| Crystal | Symmetry | System | Method | Result |
|---|---|---|---|---|
| monoclinic Ni2InGe | P2_1/m, monoclinic | - | r²SCAN with the coupling to phonons | r2SCAN electronic specific heat coefficient γ, including any spin-orbit correction 4.90 mJ/(mol K²) |
| Na2Sr3Pt | Cmmm | - | Eliashberg theory (on r²SCAN's linear response, with PBEsol's spin-orbit correction) | r2SCAN electronic specific heat coefficient γ, including any spin-orbit correction 8.56 mJ/(mol K²); r2SCAN superconducting critical temperature from the anisotropic Eliashberg equations with any spin–orbit coupling (SOC) correction applied 0.0 K; dimensionless e-ph coupling constant 0.18; isotropic Migdal–Eliashberg critical temperature 0.0 K; λep⟨(ħω)²⟩ in r²SCAN, including any correction for spin–orbit coupling 14 meV²; logarithmic average phonon frequency ω_log in r2SCAN, including any spin-orbit correction 6.5 meV |
| hexagonal Hf2Se | P6_3/mmc, hexagonal | - | Eliashberg theory (on r²SCAN's linear response, with PBEsol's spin-orbit correction) | r2SCAN electronic specific heat coefficient γ, including any spin-orbit correction 3.13 mJ/(mol K²); r2SCAN superconducting critical temperature from the anisotropic Eliashberg equations with any spin–orbit coupling (SOC) correction applied 0.0 K; electron-phonon coupling strength from r²SCAN with any correction for spin-orbit interaction 0.24; Tc from the isotropic Eliashberg equations using r2SCAN with any SOC correction applied 0.0 K; λ × mean-squared phonon energy 47.1 meV²; logarithmic average phonon frequency ω_log in r2SCAN, including any spin-orbit correction 12.2 meV |
| cubic Cu2TiAl | Fm-3m, cubic | - | r²SCAN with the coupling to phonons | r2SCAN electronic specific heat coefficient γ, including any spin-orbit correction 4.86 mJ/(mol K²) |
| orthorhombic Tc2Si | Pnma, orthorhombic | spin-orbit: if heavy | r²SCAN with the coupling to phonons | r2SCAN electronic specific heat coefficient γ, including any spin-orbit correction 9.51 mJ/(mol K²) |
| La2InGa2 | Cmmm | - | r²SCAN with the coupling to phonons | r2SCAN electronic specific heat coefficient γ, including any spin-orbit correction 9.67 mJ/(mol K²) |
| monoclinic Sc2Zr2N3 | C2/m, monoclinic | - | r²SCAN with the coupling to phonons | r2SCAN electronic specific heat coefficient γ, including any spin-orbit correction 6.45 mJ/(mol K²) |
| rhombohedral ZrNbC2 | R-3m, rhombohedral | spin-orbit: if heavy | r²SCAN with the coupling to phonons | r2SCAN electronic specific heat coefficient γ, including any spin-orbit correction 4.67 mJ/(mol K²) |
| hexagonal Zr3C2S | P6_3/mmc, hexagonal | - | r²SCAN with the coupling to phonons | r2SCAN electronic specific heat coefficient γ, including any spin-orbit correction 2.94 mJ/(mol K²) |
| hexagonal InTi4N3 | P6_3/mmc, hexagonal | - | r²SCAN with the coupling to phonons | r2SCAN electronic specific heat coefficient γ, including any spin-orbit correction 4.74 mJ/(mol K²) |
| orthorhombic Sr3Hg2In9 | Immm, orthorhombic | - | Eliashberg theory (on r²SCAN's linear response, with PBEsol's spin-orbit correction) | r2SCAN electronic specific heat coefficient γ, including any spin-orbit correction 16.12 mJ/(mol K²); r2SCAN superconducting critical temperature from the anisotropic Eliashberg equations with any spin–orbit coupling (SOC) correction applied 0.9 K; dimensionless e-ph coupling constant 0.57; Tc from the isotropic Eliashberg equations using r2SCAN with any SOC correction applied 0.8 K; r2SCAN London penetration depth λL in the clean limit, including any SOC correction 80 nm; ξ_clean (r²SCAN, incl. spin-orbit coupling correction, if any) 637 nm |
| rock-salt ScSe | Fm-3m, cubic | spin-orbit: if heavy | r²SCAN with the coupling to phonons | r2SCAN electronic specific heat coefficient γ, including any spin-orbit correction 6.94 mJ/(mol K²) |